Calculated properties

Nb1 Pd1 Si1 in Pnma (+1% axial strain in the [100] direction) was studied in PBEsol, where its mean density of states in a window of roughly ±0.4 eV centred on E$_{F}$ equals 0.562 states/eV per atom, its strain energy E$_{s}$ equals 0.875 meV atom⁻¹ and its stress along the uniaxial loading direction (positive for tension) equals 1.923 GPa.
Within rMS-RPBEl, ordered PtS$_{1.5}$Te$_{0.5}$ in Pm is found to have a mean density of states in a window of roughly ±0.4 eV centred on E$_{F}$ of 0.159 states/eV per atom.
Within PBEsol, CrRu2ZnGa in Pmmn is found to have a mean density of states in a window of roughly ±0.4 eV centred on E$_{F}$ of 0.547 states/eV per atom, a spin polarisation near the Fermi level of 45.13 % and a largest on-site spin moment of 1.256 μB.
Within r2SCAN, Ru6 Si5 Zr1 in Cmmm is found to have a mean density of states in a window of roughly ±0.4 eV centred on E$_{F}$ of 0.272 states/eV per atom.
Al9 Co1 Ru1 Ta1 in R3 was studied in r2SCAN, where its mean density of states in a window of roughly ±0.4 eV centred on E$_{F}$ equals 0.410 states/eV per atom, its spin polarisation near the Fermi level equals -28.06 % and its largest on-site spin moment equals 1.503 μB.
Within r2SCAN, Ca1 Ga1 O8 P2 in C2/m is found to have a mean density of states in a window of roughly ±0.4 eV centred on E$_{F}$ of 0.556 states/eV per atom.
Nb1 S6 Sn1 Ti1 in P-31c was studied in MS-PBEl, where its mean density of states in a window of roughly ±0.4 eV centred on E$_{F}$ equals 0.243 states/eV per atom.
Nb1 S1 Se7 W3 in P3m1 was studied in r2SCAN+rVV10, where its mean density of states in a window of roughly ±0.4 eV centred on E$_{F}$ equals 0.219 states/eV per atom.